Computed values

Task: estimate the r²SCAN result for Pt$_{2}$La$_{3}$Si$_{2}$N$_{3}$ (I4/mmm).
Answer: imaginary part of the interband dielectric function at 0.5 eV 7.7, imaginary part of the interband dielectric function at 0.75 eV 7.8, imaginary part of the interband dielectric function at 1 eV 11, imaginary part of the interband dielectric function at 1.25 eV 10, imaginary part of the interband dielectric function at 1.5 eV 7.7 and imaginary part of the interband dielectric function at 2 eV 6.0

Q: What does r²SCAN give for Sr2PdIn8 (P4/mmm)?
A: The imaginary part of the interband dielectric function at 0.5 eV is 89, the imaginary part of the interband dielectric function at 0.75 eV is 84, the imaginary part of the interband dielectric function at 1 eV is 57, the imaginary part of the interband dielectric function at 1.25 eV is 42, the imaginary part of the interband dielectric function at 1.5 eV is 36 and the imaginary part of the interband dielectric function at 2 eV is 19.

Task: estimate the r2SCAN+rVV10 result for Sr4GaSb4 (P42/nmc).
Answer: imaginary part of the interband dielectric function at 3 eV 9.5 and imaginary part of the interband dielectric function at 5 eV 9.1

Task: estimate the r²SCAN result for nickel trialuminide (Cmcm).
Answer: imaginary part of the interband dielectric function at 0.5 eV 56, imaginary part of the interband dielectric function at 0.75 eV 56, imaginary part of the interband dielectric function at 1 eV 40, imaginary part of the interband dielectric function at 1.25 eV 49, imaginary part of the interband dielectric function at 1.5 eV 37 and imaginary part of the interband dielectric function at 2 eV 24

Q: What does r²SCAN give for CuIr$_{2}$La$_{2}$ (Immm)?
A: The imaginary part of the interband dielectric function at 3 eV is 17 and the imaginary part of the interband dielectric function at 5 eV is 9.2.

Q: What does r²SCAN give for Zn$_{6}$PtIr (Pmm2)?
A: The imaginary part of the interband dielectric function at 3 eV is 12 and the imaginary part of the interband dielectric function at 5 eV is 8.4.

Task: estimate the r²SCAN result for Pt$_{8}$PdSr$_{3}$ (R$\bar{3}$m).
Answer: imaginary part of the interband dielectric function at 0.5 eV 61, imaginary part of the interband dielectric function at 0.75 eV 40, imaginary part of the interband dielectric function at 1 eV 37, imaginary part of the interband dielectric function at 1.25 eV 32, imaginary part of the interband dielectric function at 1.5 eV 36 and imaginary part of the interband dielectric function at 2 eV 22

Q: What does r²SCAN give for SnGaMg$_{6}$ (Amm2)?
A: The imaginary part of the interband dielectric function at 3 eV is 6.1 and the imaginary part of the interband dielectric function at 5 eV is 1.1.

Q: What does r²SCAN give for IrNi$_{2}$Sc (P4/mmm)?
A: The imaginary part of the interband dielectric function at 0.5 eV is 38, the imaginary part of the interband dielectric function at 0.75 eV is 37, the imaginary part of the interband dielectric function at 1 eV is 39, the imaginary part of the interband dielectric function at 1.25 eV is 42, the imaginary part of the interband dielectric function at 1.5 eV is 29 and the imaginary part of the interband dielectric function at 2 eV is 28.

Task: estimate the r²SCAN result for Sn$_{3}$AgCa (Cm).
Answer: imaginary part of the interband dielectric function at 3 eV 18 and imaginary part of the interband dielectric function at 5 eV 4.2

Task: estimate the r²SCAN result for Mo$_{2}$Hf (P6$_{3}$/mmc).
Answer: imaginary part of the interband dielectric function at 0.5 eV 65, imaginary part of the interband dielectric function at 0.75 eV 49, imaginary part of the interband dielectric function at 1 eV 46, imaginary part of the interband dielectric function at 1.25 eV 46, imaginary part of the interband dielectric function at 1.5 eV 49 and imaginary part of the interband dielectric function at 2 eV 38

Q: What does r²SCAN give for Mo$_{6}$Ta (C2/m)?
A: The imaginary part of the interband dielectric function at 3 eV is 24 and the imaginary part of the interband dielectric function at 5 eV is 20.

Q: What does r²SCAN give for AuRhTa$_{2}$ (P4/mmm)?
A: The imaginary part of the interband dielectric function at 0.5 eV is 75, the imaginary part of the interband dielectric function at 0.75 eV is 46, the imaginary part of the interband dielectric function at 1 eV is 34, the imaginary part of the interband dielectric function at 1.25 eV is 31, the imaginary part of the interband dielectric function at 1.5 eV is 25 and the imaginary part of the interband dielectric function at 2 eV is 24.

Task: estimate the r²SCAN result for SnRu$_{6}$Sc$_{5}$ (Cmmm).
Answer: imaginary part of the interband dielectric function at 3 eV 15 and imaginary part of the interband dielectric function at 5 eV 14

Q: What does r2SCAN+rVV10 give for Y$_{3}$Te$_{2}$S (I4/mmm)?
A: The imaginary part of the interband dielectric function at 3 eV is 3.1 and the imaginary part of the interband dielectric function at 5 eV is 9.3.

Q: What does r²SCAN give for Ag$_{2}$Pt$_{2}$B (P4/mbm)?
A: The imaginary part of the interband dielectric function at 0.5 eV is 13, the imaginary part of the interband dielectric function at 0.75 eV is 7.3, the imaginary part of the interband dielectric function at 1 eV is 4.1, the imaginary part of the interband dielectric function at 1.25 eV is 7.5, the imaginary part of the interband dielectric function at 1.5 eV is 10 and the imaginary part of the interband dielectric function at 2 eV is 12.